First-principles data

compound & space group & theory & r2SCAN adsorption energy of H relative to that of CO [eV] \\
\hline
cubic Ti$_4$As$_3$ & I$\bar{4}$3d & r2SCAN & 1.60 \\